monoclinic Nb$_2$Mg$_2$O$_7$(110) in C2/m, 10.4 Å film / HSEsol / IP 8.3 eV
anatase HfO$_2$(110), 8.4 Å film / DFT-LDA / IP 6.6 eV
tetragonal ZnTl$_2$SiTe$_4$(100) in I$\bar{4}$2m, 12.5 Å film / DFT (PBEsol) / IP 5.2 eV
monoclinic Sn$_2$GeS$_2$Se$_4$ in C2/m, two-dimensional (2D) nanosheet, 1 layer / r2SCAN+D3(BJ) / IP 6.2 eV
YI$_3$, $\mathrm{Hf_{Y}}$ in a sheet, 1 in 8 / HLE16 / IP 5.8 eV
monoclinic ordered Hg$_{0.5}$Zn$_{0.5}$S$_{0.25}$Te$_{0.75}$(010) in Cm, 8.7 Å film / HSE06 hybrid DFT / IP 5.8 eV
Mg2CdS2Se in Cmc21, (100) surface, 6.2 Å film / optB86b-vdW / IP 6.2 eV
MgZrO3 in R-3, (11-20) surface, 5.3 Å film / HISS / IP 8.4 eV
orthorhombic ordered In$_{0.8}$Ga$_{0.2}$As$_{0.4}$Sb$_{0.6}$(100) in Imm2, 4.4 Å film / HSE06 hybrid DFT / IP 5.2 eV
GaAl2B2N5 in Imm2, (010) surface, 21.4 Å film / DFT (PBEsol) / IP 4.2 eV
SrS$_2$O$_6$, $\mathrm{Cl_{S}}$ in a sheet, 12.5% Cl / DFT (PBEsol) / IP 5.9 eV
Na2PdH6 in Fm-3m, (111) surface, 16.7 Å film / HSE06 hybrid DFT / IP 6.4 eV
monoclinic GaFrS$_2$(001) in C2/c, 10.9 Å film / TASK / IP 5.4 eV
monoclinic Ga$_6$Te$_5$Se in Cm, two-dimensional (2D) nanosheet, 1 layer / HSEsol (remark: doubtful) / IP 5.5 eV
monoclinic ordered Hg$_{0.4}$Zn$_{0.6}$Se$_{0.6}$Te$_{0.4}$(010) in Cm, 4.2 Å film / N12-SX / IP 5.8 eV
ZnPo in F-43m, (110) surface, 11.1 Å film / DFT (PBEsol) / IP 4.7 eV